Computed values

| Compound | Case | Functional | Remark | Result |
|---|---|---|---|---|
| OH-terminated amorphous HfO<sub>2</sub> (6.7 OH nm⁻²) | trimethylindium adsorbed on a full inhibitor layer of butanethiol (bound by BuSH + OH* → C4H9S* + H2O; 3.3 per nm²), less one molecule per cell,, supercell area 1.19 nm², p<sub>gas</sub> = 10 Pa | transition-state theory on ωB97M-V//r2SCAN+rVV10 | not checked against measurements; one patch of a glass that a learned potential made; with estimated vibrations | log10 of the equilibrium fractional coverage by the intact molecule, ignoring reactions (250 °C) -3.9 |
| OH-terminated amorphous SiO<sub>2</sub> (4.1 OH nm⁻²) | dicarbonyl(cyclopentadienyl)(ethyl)ruthenium adsorbed on a full inhibitor layer of bis(dimethylamino)dimethylsilane (bound by SiMe2(NMe2)2 + H* → SiC4H12N* + C2H7N; 2.1 per nm²), in-plane cell area 1.45 nm² | transition-state theory on rev-vdW-DF2//r2SCAN+rVV10 | not checked against measurements; one patch of a glass that a learned potential made; the slab has a lower form; with estimated vibrations | Arrhenius activation energy of molecular desorption (250 °C) 0.60 eV; log10 of the rate constant of molecular desorption in s⁻¹ (150 °C) 10.7; log10 of the rate constant of molecular desorption in s⁻¹ (250 °C) 12.1; log10 of the rate constant of molecular desorption in s⁻¹ (350 °C) 13.0 |